{"compound": "amorphous ternary oxide containing indium and gallium in a mole ratio of 1 to 1", "system": "metal with a share of the trapped electrons at an O vacancy holding one H (charge -1; with two electrons trapped on metals)", "method": "LAK on r2SCAN geometries", "remark": "such values missed their lab check, which had only other elements; a learned potential made the glass; some sites may ionize in a larger cell; most sites are probably less stable than at charge +1", "¹¹⁵In NMR quadrupolar coupling magnitude abs(C_Q), averaged over 13 In sites [MHz]": 293, "min abs(C_Q) for ¹¹⁵In over 13 sites where that atom is In [MHz]": 133, "upper end of the range of ¹¹⁵In C_Q magnitudes at 13 indium sites [MHz]": 508, "variability (1 SD) in the magnitude of the ¹¹⁵In QCC (C_Q) across 13 In-occupied sites [MHz]": 113, "¹¹⁵In NMR quadrupolar coupling magnitude abs(C_Q), averaged over the 4 sites with 4 In–O bonds each [MHz]": 270, "¹¹⁵In NMR quadrupolar coupling magnitude abs(C_Q), averaged over the 4 sites with 5 In–O bonds each [MHz]": 197}
{"compound": "amorphous In-Ga-Zn oxide (In:Ga:Zn = 1:1:2)", "system": "metal atom (of those within 4 Å) whose 1s level changes most at interstitial H (charge +1)", "method": "HSE06 on r2SCAN geometries", "remark": "such values missed their lab check, which had only other elements; a learned potential made the glass; some sites include a lasting rearrangement of the glass", "¹¹⁵In NMR quadrupolar coupling magnitude abs(C_Q), averaged over 4 In sites [MHz]": 184, "min abs(C_Q) for ¹¹⁵In over 4 sites where that atom is In [MHz]": 119, "upper end of the range of ¹¹⁵In C_Q magnitudes at 4 indium sites [MHz]": 242, "variability (1 SD) in the magnitude of the ¹¹⁵In QCC (C_Q) across 4 In-occupied sites [MHz]": 62}
{"compound": "a-InGaZnO₄ model prepared by cooling at 270 K/ps", "system": "metal with a share of the trapped electrons at interstitial H (charge -1; with two electrons trapped on metals)", "method": "HSE06 on r2SCAN geometries", "remark": "such values missed their lab check, which had only other elements; a learned potential made the glass; some sites may ionize in a larger cell; some sites aren't minima in HSE06; some sites include a lasting rearrangement of the glass; most sites are probably less stable than at charge +1", "¹¹⁵In NMR quadrupolar coupling magnitude abs(C_Q), averaged over 35 In sites [MHz]": 321, "min abs(C_Q) for ¹¹⁵In over 35 sites where that atom is In [MHz]": 114, "upper end of the range of ¹¹⁵In C_Q magnitudes at 35 indium sites [MHz]": 572, "variability (1 SD) in the magnitude of the ¹¹⁵In QCC (C_Q) across 35 In-occupied sites [MHz]": 89, "¹¹⁵In NMR quadrupolar coupling magnitude abs(C_Q), averaged over the 15 sites with 3 In–O bonds each [MHz]": 360, "¹¹⁵In NMR quadrupolar coupling magnitude abs(C_Q), averaged over the 15 sites with 4 In–O bonds each [MHz]": 295}
{"compound": "amorphous phase of In-Ga-Zn-O with 2:1:3 cation stoichiometry", "system": "metal with a share of the trapped electrons at an O vacancy holding one H (charge -1; with two electrons trapped on metals)", "method": "HSE06 on r2SCAN geometries", "remark": "such values missed their lab check, which had only other elements; a learned potential made the glass; some sites may ionize in a larger cell; some sites include a lasting rearrangement of the glass; most sites are probably less stable than at charge +1", "¹¹⁵In NMR quadrupolar coupling magnitude abs(C_Q), averaged over 8 In sites [MHz]": 367, "min abs(C_Q) for ¹¹⁵In over 8 sites where that atom is In [MHz]": 237, "upper end of the range of ¹¹⁵In C_Q magnitudes at 8 indium sites [MHz]": 595, "variability (1 SD) in the magnitude of the ¹¹⁵In QCC (C_Q) across 8 In-occupied sites [MHz]": 127}
{"compound": "amorphous phase of In-Ga-Zn-O with 3:1:2 cation stoichiometry", "system": "metal with a share of the trapped electrons at an O vacancy holding one H (charge -1; with two electrons trapped on metals)", "method": "LAK on r2SCAN geometries", "remark": "such values missed their lab check, which had only other elements; a learned potential made the glass; most sites may ionize in a larger cell; some sites include a lasting rearrangement of the glass; most sites are probably less stable than at charge +1", "¹¹⁵In NMR quadrupolar coupling magnitude abs(C_Q), averaged over 16 In sites [MHz]": 264, "min abs(C_Q) for ¹¹⁵In over 16 sites where that atom is In [MHz]": 87, "upper end of the range of ¹¹⁵In C_Q magnitudes at 16 indium sites [MHz]": 419, "variability (1 SD) in the magnitude of the ¹¹⁵In QCC (C_Q) across 16 In-occupied sites [MHz]": 97, "¹¹⁵In NMR quadrupolar coupling magnitude abs(C_Q), averaged over the 6 sites with 3 In–O bonds each [MHz]": 327, "¹¹⁵In NMR quadrupolar coupling magnitude abs(C_Q), averaged over the 4 sites with 4 In–O bonds each [MHz]": 269}
{"compound": "amorphous In-Ga-Zn oxide (In:Ga:Zn = 5:1:3)", "system": "metal with a share of the trapped electrons at an O vacancy (charge 0)", "method": "HSE06 on r2SCAN geometries", "remark": "such values missed their lab check, which had only other elements; a learned potential made the glass; some sites may ionize in a larger cell; some sites aren't minima in HSE06", "¹¹⁵In NMR quadrupolar coupling magnitude abs(C_Q), averaged over 16 In sites [MHz]": 226, "min abs(C_Q) for ¹¹⁵In over 16 sites where that atom is In [MHz]": 92, "upper end of the range of ¹¹⁵In C_Q magnitudes at 16 indium sites [MHz]": 403, "variability (1 SD) in the magnitude of the ¹¹⁵In QCC (C_Q) across 16 In-occupied sites [MHz]": 86, "¹¹⁵In NMR quadrupolar coupling magnitude abs(C_Q), averaged over the 4 sites with 3 In–O bonds each [MHz]": 279, "¹¹⁵In NMR quadrupolar coupling magnitude abs(C_Q), averaged over the 6 sites with 4 In–O bonds each [MHz]": 230}
{"compound": "amorphous phase of In-Ga-Zn-O with 2:2:1 cation stoichiometry", "system": "metal with a share of the trapped electrons at interstitial H (charge -1; with two electrons trapped on metals)", "method": "LAK on r2SCAN geometries", "remark": "such values missed their lab check, which had only other elements; a learned potential made the glass; some sites may ionize in a larger cell; some sites aren't minima in HSE06; some sites include a lasting rearrangement of the glass; most sites are probably less stable than at charge +1", "¹¹⁵In NMR quadrupolar coupling magnitude abs(C_Q), averaged over 39 In sites [MHz]": 269, "min abs(C_Q) for ¹¹⁵In over 39 sites where that atom is In [MHz]": 106, "upper end of the range of ¹¹⁵In C_Q magnitudes at 39 indium sites [MHz]": 481, "variability (1 SD) in the magnitude of the ¹¹⁵In QCC (C_Q) across 39 In-occupied sites [MHz]": 83, "¹¹⁵In NMR quadrupolar coupling magnitude abs(C_Q), averaged over the 10 sites with 3 In–O bonds each [MHz]": 315, "¹¹⁵In NMR quadrupolar coupling magnitude abs(C_Q), averaged over the 18 sites with 4 In–O bonds each [MHz]": 269}
{"compound": "amorphous ternary oxide containing indium and zinc in a mole ratio of 1 to 2", "system": "metal with a share of the trapped electrons at an O vacancy holding one H (charge -1; with two electrons trapped on metals)", "method": "LAK on r2SCAN geometries", "remark": "such values missed their lab check, which had only other elements; a learned potential made the glass; most sites may ionize in a larger cell; most sites are probably less stable than at charge +1", "¹¹⁵In NMR quadrupolar coupling magnitude abs(C_Q), averaged over 7 In sites [MHz]": 260, "min abs(C_Q) for ¹¹⁵In over 7 sites where that atom is In [MHz]": 213, "upper end of the range of ¹¹⁵In C_Q magnitudes at 7 indium sites [MHz]": 294, "variability (1 SD) in the magnitude of the ¹¹⁵In QCC (C_Q) across 7 In-occupied sites [MHz]": 27}
{"compound": "amorphous In2O3", "system": "metal atom (of those within 4 Å) whose 1s level changes most at interstitial H (charge +1)", "method": "r2SCAN meta-GGA", "remark": "such values missed their lab check, which had only other elements; a learned potential made the glass; some sites aren't minima in HSE06; some sites include a lasting rearrangement of the glass", "¹¹⁵In NMR quadrupolar coupling magnitude abs(C_Q), averaged over 16 In sites [MHz]": 204, "min abs(C_Q) for ¹¹⁵In over 16 sites where that atom is In [MHz]": 81, "upper end of the range of ¹¹⁵In C_Q magnitudes at 16 indium sites [MHz]": 285, "variability (1 SD) in the magnitude of the ¹¹⁵In QCC (C_Q) across 16 In-occupied sites [MHz]": 61, "¹¹⁵In NMR quadrupolar coupling magnitude abs(C_Q), averaged over the 8 sites with 5 In–O bonds each [MHz]": 219, "¹¹⁵In NMR quadrupolar coupling magnitude abs(C_Q), averaged over the 7 sites with 6 In–O bonds each [MHz]": 185}
{"compound": "amorphous ternary oxide containing indium and zinc in a mole ratio of 1 to 1", "system": "metal with a share of the trapped electrons at interstitial H (charge -1; with two electrons trapped on metals)", "method": "r2SCAN meta-GGA", "remark": "such values missed their lab check, which had only other elements; a learned potential made the glass; most sites may ionize in a larger cell; some sites aren't minima in HSE06; most sites include a lasting rearrangement of the glass; most sites are probably less stable than at charge +1", "¹¹⁵In NMR quadrupolar coupling magnitude abs(C_Q), averaged over 21 In sites [MHz]": 260, "min abs(C_Q) for ¹¹⁵In over 21 sites where that atom is In [MHz]": 98, "upper end of the range of ¹¹⁵In C_Q magnitudes at 21 indium sites [MHz]": 425, "variability (1 SD) in the magnitude of the ¹¹⁵In QCC (C_Q) across 21 In-occupied sites [MHz]": 88, "¹¹⁵In NMR quadrupolar coupling magnitude abs(C_Q), averaged over the 6 sites with 3 In–O bonds each [MHz]": 320, "¹¹⁵In NMR quadrupolar coupling magnitude abs(C_Q), averaged over the 10 sites with 4 In–O bonds each [MHz]": 248}
{"compound": "amorphous phase of In-Ga-Zn-O with 3:1:1 cation stoichiometry", "system": "metal with a share of the trapped electrons at an O vacancy (charge 0)", "method": "LAK on r2SCAN geometries", "remark": "such values missed their lab check, which had only other elements; a learned potential made the glass; some sites may ionize in a larger cell; some sites include a lasting rearrangement of the glass", "¹¹⁵In NMR quadrupolar coupling magnitude abs(C_Q), averaged over 20 In sites [MHz]": 232, "min abs(C_Q) for ¹¹⁵In over 20 sites where that atom is In [MHz]": 130, "upper end of the range of ¹¹⁵In C_Q magnitudes at 20 indium sites [MHz]": 441, "variability (1 SD) in the magnitude of the ¹¹⁵In QCC (C_Q) across 20 In-occupied sites [MHz]": 85, "¹¹⁵In NMR quadrupolar coupling magnitude abs(C_Q), averaged over the 15 sites with 4 In–O bonds each [MHz]": 227, "¹¹⁵In NMR quadrupolar coupling magnitude abs(C_Q), averaged over the 3 sites with 5 In–O bonds each [MHz]": 164}
{"compound": "amorphous phase of In-Ga-Zn-O with 4:2:3 cation stoichiometry", "system": "nearest metal to an H on metal at an O vacancy holding two H (charge 0)", "method": "HSE06 on r2SCAN geometries", "remark": "such values missed their lab check, which had only other elements; a learned potential made the glass", "¹¹⁵In NMR quadrupolar coupling magnitude abs(C_Q), averaged over 8 In sites [MHz]": 227, "min abs(C_Q) for ¹¹⁵In over 8 sites where that atom is In [MHz]": 77, "upper end of the range of ¹¹⁵In C_Q magnitudes at 8 indium sites [MHz]": 319, "variability (1 SD) in the magnitude of the ¹¹⁵In QCC (C_Q) across 8 In-occupied sites [MHz]": 84}